Al(Me-amd)Cl2 adsorbed on Al/Cu-terminated η2-CuAl(001) (axes b < c < a) (Me-amd: N,N'-dimethylacetamidinate) was studied in rev-vdW-DF2, where its shortest adsorbate-to-substrate Al–Cu bond distance equals 2.29 Å, its shortest Al-Al bond length at the adsorbate/surface interface equals 2.96 Å, its shortest adsorbate-to-substrate N–Al bond distance equals 1.98 Å, its shortest adsorbate-to-substrate Cl–Al bond distance equals 2.55 Å, its aluminum–nitrogen bond length in the adsorbate equals 1.90 Å and its longest intra-adsorbate C-N bond length equals 1.47 Å.